Calculated properties

## BaSrCaTcO₆ (I-4)
MS1 results
remark: doubtful: it includes the strain energy of another functional's geometry
energy relative to the composition-weighted average of Ba₂CaTcO₆ and Sr₂CaTcO₆ in their I4/m forms: 5.912 meV per atom

## BaSr₃Ca₂Tc₂O₁₂ (P-4)
HSE results
remark: doubtful: it includes the strain energy of another functional's geometry
energy relative to the composition-weighted average of Ba₂CaTcO₆ and Sr₂CaTcO₆ in their I4/m forms: 5.200 meV per atom